r2SCAN on r2SCAN+rVV10 geometries predicts that one He atom in amorphous Sc2O3 (remark: not checked against measurements; a learned potential made the glass; in some cells a lower path may be missing) has a median permeation activation energy EP (5 cells, maximum along the most favorable pathway through the glass, measured from the free gas) of 1.74 eV and a median diffusion activation energy ED (5 cells, maximum along the most favourable pathway through the glass, measured from the most stable site) of 1.16 eV.

RPBE on rescaled r2SCAN geometries gives He bound to the Si vacancy in Pd2Si (space group P-62m) (ground-state Si site, CN of He = 9 Pd, including the cost of creating the vacancy, He from the gas phase, removed Si to its elemental standard state) (remark: not checked against measurements) an energy of solution ΔE_sol (ZPE not included) of 3.43 eV and a dissolution energy with r2SCAN zero-point correction of 3.49 eV.

r²SCAN gives an In atom (bonded to 6 O; 3.48 Å from the defect) at an O vacancy (charge +2; the missing O was bonded to 2 In and 1 Ga; nearest metals Ga at 2.1 Å, In at 2.4 Å, In at 2.4 Å, Zn at 2.9 Å and In at 3.5 Å) in amorphous In-Ga-Zn oxide (In:Ga:Zn = 10:1:1) (remark: such values missed their lab check, which had only other elements; a learned potential made the glass) a ¹¹⁵In quadrupole coupling C_Q (eQV_zz/h) of -141 MHz and an EFG tensor asymmetry of 0.88.

PBEsol ΔSCF on r2SCAN+rVV10 geometries gives a surface W atom (bonded to 10 W, and to 2 C of the adsorbate; level with the adsorbate-free surface's top heavy atom) beside intact adsorbed W(CO)6 on uncovered (110) face of tungsten (coverage = 0.88/nm2) (remark: its lab check passed, but had no case like this; partly dissociated, with a bond stretched by over 18%; at best metastable, as a reacted form is lower) a W 4f7/2 BE (vs. EF, one-point calibration to experiment) of 31.08 eV and a W 4f7/2 CLS relative to the substrate component of -0.31 eV.

harmonic transition-state theory on RPBE//rev-vdW-DF2 gives the reaction CoCp2* + H* → Co(Cp)* + CpH* on Co(0001) (remark: the path may rise further; a lower path, on which other bonds change too, may exist; an H atom lies under the surface at this top, so a lower path may exist; only an estimate, as no saddle converged) a lg(kf/s⁻¹) at 200 °C, site-normalised, unit coverages of -9.4, a lg(kf/s⁻¹) at 300 °C, site-normalised, unit coverages of -5.7, a lg(kf/s⁻¹) at 400 °C, site-normalised, unit coverages of -3.1 and a log10(k_rev/s⁻¹) at 300 °C, per site at unit coverages of -7.1.

ωB97M-V//r2SCAN+rVV10 gives acetylacetone (enol) adsorbed on bare Ge(111), with adatoms and rest atoms (2×2) (adsorbed as the whole molecule, 0.60 per square nanometre) (remark: the same calculation in r2SCAN+rVV10 missed its lab check) an adsorption energy, defined as E(adsorbate/surface) − E(surface) − E(free adsorbate) of -0.86 eV.

HSE predicts that an As vacancy near the interface of Al2O3 on As-terminated GaAs(001) (9.4 Å into the GaAs from interface 1, the upper As-terminated (001) face of GaAs against Al2O3, at a site bonded to 4 Ga) (remark: one site in one model; one charge is only metastable; this method missed its lab check) has a mass-weighted displacement ΔQ between charge states +3 and +1 of 14.3 amu^½ Å.

PW6B95-D3(BJ)//ωB97X-D3(BJ) predicts that the gas-phase reaction Ru(C2H5)Cp(CO)2 + Si(OH)(OSiH3)3 → Ru(OSi(OSiH3)3)Cp(CO)2 + C2H6 (second reactant: a molecular model of a lone silanol; surface modeled: silica) (remark: not checked against measurements) has a reaction enthalpy ΔHr (298 K) of -33.4 kJ mol⁻¹.

PBEsol on HSE06 geometries gives a Tc substitutional on Ti in rutile (TiO2) (charge 0, spin 3/2, about D2h symmetry, nucleus: Ti with 6 O at 1.92 to 1.99 Å, 3.57 Å from the atom with the most spin, mean of 4 alike) a site spin magnetisation (Voronoi-cell integration) of 0.030 electrons.

r2SCAN+rVV10 gives the added Ni atom (originally bonded to 4 Cl) carrying 1 THF on NiCl2(10-14) with one added NiCl2 unit (1.44 nm² cell) a Bader charge on Ni of 1.12 e, a total Bader charge on the ligands of 0.11 e, an outward displacement of the Ni atom of 0.75 Å, a shortest nickel–surface bond length of 2.24 Å and a CN of Ni to the surface (remaining bonds, excluding ligands) of 2.

HSE gives V_O + S near the interface of a-ZrO2 on a-Al2O3 (distance from interface 1 into the amorphous Al2O3: 0.1 Å) (remark: one site in one model; a metastable level; the defect moves or rebonds away from this site; includes a wider rearrangement of the stack; an unsure charge correction; this method missed its lab check) a defect level (+5/+4) above EV of a-ZrO2 of 1.31 eV.

r²SCAN predicts that Mg on Zr's site next to N on O's site in monoclinic ZrO2 (space group P21/c) (in its lowest form at each charge) (remark: not checked against measurements) has a relaxation volume (charge state +2, electron reservoir at the VBM) of 4.2 Å3 and a relaxation volume in charge state +2 with the Fermi level at the conduction band minimum of 4.4 Å3.

r2SCAN ΔSCF on r2SCAN+rVV10 geometries gives an N atom (bonded to 2 C and Hf, and to Ta of the surface; one of 2 alike) of intact adsorbed HfCp(NMe2)3 on uncovered (110) face of tantalum (coverage = 0.81/nm2) (remark: not checked against measurements; partly dissociated, with a bond stretched by over 18%) a core-level N 1s binding-energy shift (relative to N bonded to 2 C and Hf in gaseous HfCp(NMe2)3, a mean over 3 such atoms, after adding the adsorbate-free surface's work function) of 0.72 eV, an initial-state part of the N 1s shift (relative to N bonded to 2 C and Hf in gaseous HfCp(NMe2)3, a mean over 3 such atoms, after adding the adsorbate-free surface's work function) of 2.72 eV and a final-state (screening) part of the N 1s shift (relative to N bonded to 2 C and Hf in gaseous HfCp(NMe2)3, a mean over 3 such atoms, after adding the adsorbate-free surface's work function) of -2.00 eV.

r2SCAN on r2SCAN+rVV10 geometries gives a surface N atom (bonded to 3 Ga, and to Hf of the adsorbate; 0.1 Å below the adsorbate-free surface's top heavy atom; one of 2 alike) beside intact adsorbed HfCl4 on bare GaN (10-10) substrate (coverage = 1.01/nm2) a ground-state q_Bader(N) of -1.59 e and a final-state Bader charge of N, including the core-hole charge of -1.34 e.

r²SCAN gives F interstitial at the perfect screw dislocation in GaAs (space group F-43m) (Burgers vector 1/2⟨110⟩, line along ⟨110⟩, core structure: glide set, reconstructed with a double period, one defect per 16.0 Å of line) a shortest interatomic distance to F at the core in charge state +1 of 1.98 Å, a Löwdin Q(F), core site, charge state +1 of -0.46 e, a distance of the lowest-energy site from the dislocation core centre, charge state +1 of 0.7 Å and an excess Voronoi volume of its most stable site in the clean dislocation core, for charge state +1 of 3.7 %.

r2SCAN+rVV10 predicts that the ligand transfer F* + BCl3 → Cl* + BFCl2, which hands Cl to a top La atom (originally bonded to 9 F; already with 2 Cl in place of as many F) on LaF3(0001) (1.33 nm² slab cell) (remark: this method missed its lab check on barriers; other bonds change too; the saddle may be that of another motion) has an activation energy from the adsorbed state of 0.28 eV, an ETS relative to the separated reactants of -0.95 eV and an activation energy of the reverse reaction, measured from the adsorbed products of 0.21 eV.

r2SCAN+rVV10 on rescaled rev-vdW-DF2 geometries gives Zn in place of one Ni atom 5.2 Å below the ferromagnetic Ni(100) surface (remark: the same calculation in rev-vdW-DF2 missed its lab check on pure metals) an energy to replace one nickel atom with zinc, using solid zinc and ferromagnetic solid nickel as reservoirs of -0.41 eV.

GGA-PBEsol predicts that Mn diffusion along the coincidence interface of Cu(111) with C-terminated 3C-SiC(-1-1-1) (matched at 13:9 surface cells, rotated by 13.9°, SiC strained by -1.4% and -1.4%) (remark: the same calculation in r2SCAN missed its lab check; an idealized interface) has a solute segregation energy from the preferred site in bulk copper (negative for binding) of -0.68 eV.

optB88-vdW//rev-vdW-DF2 predicts that the reaction Ru(chd)(CO)3* → Ru(cyclo[CH2CHCHCHCHCH])(CO)3* + H* on Al-terminated RuAl(100) precovered with 1.2 chd per nm² (1.61 nm² cell, chd: 1,3-cyclohexadiene) (remark: the same calculation in rev-vdW-DF2 missed its lab check on clean surfaces' barriers) has an energy barrier for the surface reaction from the adsorbed initial state of 1.19 eV.

G0W0@ωB97X-D3(BJ)//ωB97X-D3(BJ) gives gaseous CuO (name: copper monoxide) (remark: not checked against measurements) a vertical ionization energy from occupied level 1 (counted from the HOMO, degenerate levels as one) of 9.3 eV, a vertical ionization energy from occupied level 2 (counted from the HOMO, degenerate levels as one) of 9.5 eV, a vertical ionization energy from occupied level 3 (counted from the HOMO, degenerate levels as one) of 9.9 eV, a vertical ionization energy from occupied level 4 (counted from the HOMO, degenerate levels as one) of 10.0 eV, a vertical ionization energy from occupied level 5 (counted from the HOMO, degenerate levels as one) of 10.8 eV and a vertical ionization energy from occupied level 6 (counted from the HOMO, degenerate levels as one) of 11.2 eV.

RPBE gives clean IrO2(110) with adsorbed NH2 (adsorbed as the whole molecule, 0.83 per square nanometre) (remark: the same calculation in r2SCAN+rVV10 missed its lab check; the thin slab distorts) an adsorption energy, defined as E(adsorbate/surface) − E(surface) − E(free adsorbate) of -2.66 eV.

all-electron r2SCAN ΔSCF on r2SCAN+rVV10 geometries gives a C atom (bonded to 3 H and Si; one of 3 alike) of gaseous chlorotrimethylsilane (SiMe3Cl) (one molecule in free space) a shift in C 1s core ionisation energy relative to carbon attached to 4 H in CH4 gas of -0.70 eV.

HSE06 on r2SCAN+rVV10 geometries gives Ca-substituted polar orthorhombic HfO2 with Ca on 6.25% of cation sites and 3.12% of the O sites vacant to compensate it ((001) film, +2% biaxial strain, Hf30Ca2O62 SQS cell, homogeneous polarization switching via the tetragonal phase) (remark: not checked against measurements) an energy barrier to polarisation reversal, ΔEb of 49.4 meV per formula unit.

HSE06 (relaxed in HSE06) + transition-state theory with r2SCAN prefactors gives H interstitial in amorphous In-Ga-O (In:Ga = 1:2) (N = 180 atoms, sample 7) (remark: a learned potential made the glass; the activation energy is too high, to judge by measurements) a log10 diffusion coefficient (cm²/s) of the defect with charge +1 at T = 100 °C of -20.1, a log10 diffusion coefficient (cm²/s) of the defect with charge +1 at T = 200 °C of -16.3, a log10 diffusion coefficient (cm²/s) of the defect with charge +1 at T = 300 °C of -13.8 and a log10 diffusion coefficient (cm²/s) of the defect with charge +1 at T = 400 °C of -12.0.

RPBE ΔSCF on r2SCAN+rVV10 geometries predicts that a surface N atom (bonded to 5 Ti, and to Al of the adsorbate; level with the adsorbate-free surface's top heavy atom) beside the adsorbed product of the step AlEt3 → AlEt2* + Et* on bare TiN (100) substrate (coverage = 0.86/nm2) (remark: its lab check passed, but had no case like this; the product may have lower forms) has a N 1s BE (vs. EF, one-point calibration to experiment) of 397.16 eV and a N 1s CLS relative to the substrate component of -0.06 eV.

r²SCAN gives the O vacancy in fluorite CeO2 (net spin moment: 1 μB for charge +1, 2 μB for charge 0) a mass-weighted displacement ΔQ between charge states +1 and 0 of 0.17 amu^½ Å and a maximum displacement of any atom between the q = +1 and q = 0 geometries of 0.01 Å.

rev-vdW-DF2 predicts that AlH(CH3)* dissociation to AlH* + CH3* on Ni2Al3(10-11)-Al (remark: this method puts whole depositions too far uphill) has an energy of reaction with all species adsorbed separately of -0.13 eV.

r2SCAN ΔSCF predicts that Cd on In's site next to a vacancy of P in zinc-blende InP (space group F-43m) (charge +2, atom: P with 1 Cd at 2.48 Å and 3 In at 2.53 to 2.57 Å, 2.5 Å from the defect) (remark: such values missed their lab check, which had only other elements; one k-point can split like atoms by about 0.3 eV) has a change in phosphorus 2p binding energy from its perfect-crystal value of 0.24 eV, an initial-state P 2p binding-energy shift with respect to the pristine crystal of 0.22 eV and a screening contribution to the P 2p binding-energy shift with respect to the pristine crystal of 0.02 eV.

rev-vdW-DF2 predicts that S incorporated interstitially just under the mixed Ni–Si termination of NiSi(010) (axes b < a < c, 1.7 S atoms/nm², most stable site 2.15 to 4.3 Å deep) (remark: metastable, as a structure with a displaced host atom lies over 1 eV lower) has a smallest of the three sulfur vibration frequencies in the rigid-lattice approximation of 301 cm⁻¹, a middle of the three vibrational frequencies of S (host atoms fixed) of 327 cm⁻¹ and a highest of the three S normal-mode frequencies in a rigid host of 371 cm⁻¹.

transition-state theory with Eckart tunneling on ωB97M-V//ωB97X-D3(BJ) predicts that the gas-phase reaction RuCp2 + Si(OCH3)(OSiH3)3 → Ru(CH3O)Cp + Si(OSiH3)3(cyclo[CHCHCHCHCH]) (second reactant: a molecular model of a methoxy group; surface modeled: silica) (remark: not checked against measurements; another of the model's groups binds in the highest saddle, which may lie too low; a lower saddle may exist) has a high-pressure-limit log₁₀(reaction efficiency per collision) at 100 °C of -50.2, a high-pressure-limit log₁₀(reaction efficiency per collision) at 200 °C of -41.2, a high-pressure-limit log₁₀(reaction efficiency per collision) at 300 °C of -35.2 and a high-pressure-limit log₁₀(reaction efficiency per collision) at 400 °C of -31.0.

optB86b-vdW on r2SCAN geometries gives vacancy-mediated Ir diffusion in TiC (space group Fm-3m) (occupying the C lattice site, associated with a missing C atom) (remark: not checked against measurements; activation energies built on it missed their lab check) an activation energy for migration in three dimensions of 2.54 eV and a highest transition-state energy among the impurity hops, referenced to the ground-state impurity–vacancy complex of 2.54 eV.

r²SCAN predicts that the 19 O atoms (those within 4 Å of the defect) at an O vacancy holding two H (charge 0; as two H on metals; the missing O was bonded to 1 In and 3 Zn; nearest metals In at 2.0 Å, Zn at 2.1 Å, Zn at 2.1 Å, Zn at 2.3 Å and In at 3.3 Å) in amorphous In-Zn-O with In:Zn = 1:3 (remark: not checked against measurements; a learned potential made the glass) has a mean O 1s binding energy shift in the initial-state approximation, relative to the same atoms without the defect of -0.02 eV.